cupric oxide [P42/mmc, No. 131], (101) face, 10.1 Å film by SevenNet-0 (machine-learned potential) → γ_surf 0.60 J/m^2
HfSSe [P3m1, No. 156], neutral interstitial Cu (Cu_i), 27-atom cell, from the pure elements by DFT (PBE) (remark: doubtful: it includes the strain energy of another functional's geometry) → E_f 0.72 eV